crystal; space group; expt.; method; calculated energy gap [eV]
KCoIO6; C2/c; -; r2SCAN+U; 1.8
hexagonal GdHg2; #191; -; r²SCAN; 0.0
PdBrCl; P21; -; HSE06; 1.8
orthorhombic HfTiMo; #74; -; PBE; 0.0
MgGeP2; I-42d; MgGeP2 (sphalerite, F-43m): band gap = 2.0 eV; QSGW; 2.6
rhombohedral CsCrS2; #166; -; PBE; 1.3
orthorhombic K2NiSe2; #71; -; HSE06; 2.0
tetragonal Rb2MgBr4; #139; -; DD-r2SCANH with spin-orbit coupling; 6.8
orthorhombic BaAlH5; #33; -; an optimally tuned hybrid with spin-orbit coupling; 4.7
orthorhombic KEu2Mg4Ge4; #71; -; r²SCAN; 0.0
alpha-germanium(II) selenide; -; band gap = 1.16 eV (orthorhombic); HSE06; 1.2
monoclinic KCu3Te2; #12; -; HSE06; 1.1
Na2Ba2OTe2; I4/mmm; -; HSE06; 2.5
monoclinic LiAlSi4O10; #3; -; r²SCAN; 6.1
chalcopyrite MgSnAs2; -; -; PBE; 0.4
tetragonal GdTaRu4Si3; #129; -; r²SCAN; 0.0